Within DFT (r2SCAN), Ba2Pd2Si [Fdd2] is found to have a field gradient Vzz (Ba) of -15.6 ×10²¹ V/m², a field gradient's asymmetry (Ba) of 0.63, a quadrupole coupling size (Ba) of 88.8 MHz, a highest NQR line (Ba) of 47.2 MHz, a field gradient Vzz (Pd) of -15.9 ×10²¹ V/m² and a field gradient's asymmetry (Pd) of 0.59.
Sr3CdBr8 [C222] was studied in r2SCAN+rVV10, where its electron mass (along c) equals 0.55 m_e, its electron mass (along a) equals 0.72 m_e and its electron mass (along b) equals 0.91 m_e.